Simulation summary

compound & system & functional & remark & Fermi contact hyperfine coupling a$_{iso}$ of ¹⁷O [MHz] & electron–nuclear dipolar coupling constant T for ¹⁷O (A∥ = A$_{iso}$ + 2T) [MHz] \\
\hline
alpha-quartz SiO$_2$ & aluminum-on-silicon substitution complexed with a fluorine-on-oxygen substitution (AlSi–FO), charge +1, spin 1/2, about C1 symmetry, nucleus: O with 1 Si at 1.63 Å and 1 Al at 1.70 Å, 2.62 Å from the atom with the most spin & r²SCAN on HSE06 geometries & HSE06, which gave the structure, may spread the hole too far; in a test radical the isotropic part was over 25% off the all-electron value & -30.3 & -44.0 \\